According to DFT-LDA, SnSi5C6 (C2) has a hole effective mass (harmonic mean over directions) of 0.536 m₀.
According to rSCAN, Ba2ScTaO6 (Pmm2) (+3% uniaxial strain along [100]) (remark: doubtful) has a hole effective mass (harmonic mean over directions) of 1.655 m₀.
According to r2SCAN meta-GGA, zinc cadmium gallium oxide (ZnCdGa4O8) (F-43m) (remark: doubtful) has a hole effective mass (harmonic mean over directions) of 2.022 m₀.
At the DFT (PBEsol) level, Tl3AsS3 (R3m) (+6.75% shear strain between [0001] and [11-20]) shows a hole effective mass (harmonic mean over directions) of 0.369 m₀, an elastic strain energy of 2.584 meV/atom and a shear stress σs of 0.470 GPa.
According to DFT (PBEsol), Ga5P4As (R3m) (-0.8% uniaxial strain along [1-100]) has a hole effective mass (harmonic mean over directions) of 0.197 m₀, an elastic strain energy of 0.549 meV/atom and a longitudinal stress in uniaxial tension (+) or compression (−) of -1.065 GPa.
At the r2SCAN+rVV10 level, Ge2BiSbTe5 (R3m) (remark: doubtful: the gap is so narrow that the bands may be inverted) shows a hole effective mass (harmonic mean over directions) of 0.515 m₀.
At the DFT-LDA level, a sheet of As (+1% uniaxial strain in its plane, at right angles to a shortest lattice vector) (remark: doubtful: the gap is so narrow that the bands may be inverted) shows a hole effective mass (harmonic mean over directions) of 0.043 m₀.
According to DFT (PBEsol), CaHfO2F2 (R3m) (remark: doubtful) has a hole effective mass (harmonic mean over directions) of 7.159 m₀.
According to DFT (PBEsol), scandium indium aluminum nitride (Sc4InAlN6) (Cm) has a hole effective mass (harmonic mean over directions) of 0.608 m₀.
According to DFT (PBEsol), lead tin titanium oxide (Pb2SnTiO6) (Imm2) has a hole effective mass (harmonic mean over directions) of 0.629 m₀.
According to DFT (PBEsol), Zn5S4Te (I-4m2) has a hole effective mass (harmonic mean over directions) of 0.452 m₀.
At the DFT (PBE) level, SnSiO4 (C2) (at 4.5 GPa) (remark: doubtful) shows a hole effective mass (harmonic mean over directions) of 6.258 m₀.
At the PW91 level, rutile TiO2 (P42/mnm) shows a hole effective mass (harmonic mean over directions) of 3.310 m₀. Experiment gives TiO2 (anatase, I41/amd) a hole mass of 0.8 m_e.
According to DFT (PBE), Ba2CaHf3O9 (Amm2) (+2.4% uniaxial strain along [100]) (remark: doubtful) has a hole effective mass (harmonic mean over directions) of 1.335 m₀.
According to PBE+D3(BJ), PbFCl-type SrFBr (-3% uniaxial strain along [110], other dimensions held) (remark: doubtful) has a hole effective mass (harmonic mean over directions) of 1.170 m₀.
According to DFT (PBEsol), yttrium scandium aluminum oxide (Y2ScAlO6) (P4/mmm) (at 10 GPa) (remark: doubtful) has a hole effective mass (harmonic mean over directions) of 0.803 m₀.
At the PBE+D3(BJ) level, Pb9TiO11 (P4) (-0.75% biaxial strain in the (001) plane) shows a hole effective mass (harmonic mean over directions) of 1.627 m₀, an elastic strain energy of 0.468 meV/atom and a ⟨σ∥⟩ (tension positive) of -0.684 GPa.
At the r2SCAN+D3(BJ) level, In4Ga4SSe7 (Pm) (+2.4% uniaxial strain along [010]) shows a hole effective mass (harmonic mean over directions) of 0.250 m₀, an elastic strain energy of 3.305 meV/atom and a longitudinal stress in uniaxial tension (+) or compression (−) of 1.684 GPa.
According to MS2, SiGe (C2/c) (at 1 GPa) has a hole effective mass (harmonic mean over directions) of 0.195 m₀.
At the DFT (PBEsol) level, ZrTiO4 (Pmma) (+1.5% uniaxial strain along [010]) shows a hole effective mass (harmonic mean over directions) of 1.704 m₀, an elastic strain energy of 1.935 meV/atom and a longitudinal stress in uniaxial tension (+) or compression (−) of 3.465 GPa.
At the r2SCAN meta-GGA level, Hf3Zr3N4O6 (Cm) (remark: doubtful) shows a hole effective mass (harmonic mean over directions) of 1.390 m₀.
At the WC level, cadmium zinc telluride (CdZn3Te4) (Cm) (-0.75% biaxial strain in the (001) plane) shows a hole effective mass (harmonic mean over directions) of 0.182 m₀, an elastic strain energy of 0.689 meV/atom and a ⟨σ∥⟩ (tension positive) of -0.491 GPa.
At the PBE+D3(BJ) level, SbSI (Pnma) (+4.5% shear strain between [010] and [100]) shows a hole effective mass (harmonic mean over directions) of 0.479 m₀, an elastic strain energy of 2.014 meV/atom and a shear stress σs of 0.504 GPa.
At the DFT (PBE) level, cadmium zinc selenide (CdZn3Se4) (Pmm2) shows a hole effective mass (harmonic mean over directions) of 0.202 m₀.
At the revPBE level, orthorhombic tridymite (SiO2) (C222_1) (+4.5% uniaxial strain along [010]) (remark: doubtful) shows a hole effective mass (harmonic mean over directions) of 2.406 m₀.
At the DFT (PBEsol) level, ZnHfO3 (R3c) shows a hole effective mass (harmonic mean over directions) of 1.921 m₀.
According to GLLB-SC, GeSiO4 (Cmmm) (at 4 GPa) has a hole effective mass (harmonic mean over directions) of 1.211 m₀.
At the PBE+D3(BJ) level, gallium aluminum oxide (GaAl3O6) (R3) shows a hole effective mass (harmonic mean over directions) of 1.879 m₀.
According to DFT (PBE), W2MoS5Se (Cm) (+1% uniaxial strain along [010]) has a hole effective mass (harmonic mean over directions) of 0.651 m₀.
According to PBE+D3(BJ), β-Mg2P2O7 (+1.6% biaxial strain in the (001) plane, other dimensions held) has a hole effective mass (harmonic mean over directions) of 2.233 m₀.
According to PBEsol+U, mercury zinc sulfide (HgZn5S6) (P3m1) has a hole effective mass (harmonic mean over directions) of 0.584 m₀.
At the LDA (VWN) level, CuBiSCl2 (Cmcm) (remark: doubtful) shows a hole effective mass (harmonic mean over directions) of 1.053 m₀.